Simulation summary

bcc vanadium, -0.75% uniaxial deformation along [111] | PET-OMAD-S (machine-learned potential) | ΔE vs. the undeformed cell: -0.032 meV per atom | longitudinal stress in uniaxial tension (+) or compression (−): 0.094 GPa